Li2S2O7 (Pnma, orthorhombic) / DFT-r2SCAN / ΔE_f: -1.77 eV/atom